Calculated properties

| Crystal | Symmetry | Functional | Result |
|---|---|---|---|
| MgBi2 | Cmcm, orthorhombic | r²SCAN+rVV10 | reflectance (λ = 450 nm) 59 %; reflectance (λ = 550 nm) 58 %; reflectance (λ = 633 nm) 63 %; reflectance (λ = 650 nm) 64 % |
| VSe (vanadium monoselenide) | P63/mmc, hexagonal | r²SCAN shifted to the HSE06 gap | static refractive index n(0) 2.87; ion-clamped dielectric constant 8.25; real part of the complex refractive index at 589 nm 3.13; birefringence in the long-wavelength limit 0.174; birefringence at 589 nm 0.246; Abbe no. 8.1 |
| LaBi2Cu2O4Se2 | I4/mmm, tetragonal | r²SCAN+rVV10 | spectral extent of optical hyperbolicity 0.43 eV; mean imaginary dielectric constant ε₂ due to interband transitions at wavelengths of 800 to 2500 nm 3.0 |
| Na3Mg2P5O16 | P2/c, monoclinic | r²SCAN | m_h* (∥ a) 3.1 m0 |
| MoP (molybdenum phosphide) | I41md, tetragonal | r²SCAN | worst-axis resistivity scaling figure of merit ρ_0 × λ 12.2 ×10⁻¹⁶ Ω m² |
| CaAg6Al4 | P-6m2, hexagonal | r²SCAN | n(Ag 4d) per atom summed over filled states 9.8; Ag 4d-band center vs. E_F (occupied states) -5.57 eV; n(Al 3p) per atom summed over filled states 2.6; Al 3p-band center vs. E_F (occupied states) -3.20 eV |
| GdYPBr2 | P3m1, trigonal | r²SCAN+rVV10 | DOS(E_F) 0.24 per eV per atom |
| SbPoCl | P3m1, trigonal | r²SCAN+rVV10 | effective mass of holes in the a–b plane 0.36 m0; m*_h,∥c 0.24 m0 |
| Ag2HgSF2 | Cmcm, orthorhombic | HSE | theoretical E_g 2.20 eV |
| BaSrPd2As2 | P-3m1 | r²SCAN+rVV10 | formation energy from the elements -1.07 eV/atom |
| RbK2BiCl6 | R3 | r²SCAN+rVV10 | electron effective mass in the ab plane 3.3 m0; c-axis electron effective mass 3.7 m0 |
| Li3Ni2SbO6 | C2/m, monoclinic | r²SCAN+U | avg. spin mag. moment per Ni (own + induced) 2 Bohr magnetons |